Computed values

melt-quenched amorphous InGaZnO₄ (quench rate 270 K/ps), Ga atom (bonded to 4 O; 3.38 Å from the defect) at interstitial H (charge -1; as a hydroxyl; nearest metals Zn at 2.5 Å, Ga at 2.8 Å, In at 2.9 Å, Zn at 3.0 Å and Ga at 3.1 Å) by LAK on r2SCAN geometries (remark: such values missed their lab check; a learned potential made the glass; metals trap two of the electrons, and in HSE06 such forms are almost never as stable as charge +1; includes a lasting rearrangement of the glass; the sign means little, as η is near 1) → C_Q (e²qQ/h) of ⁷¹Ga -15.6 MHz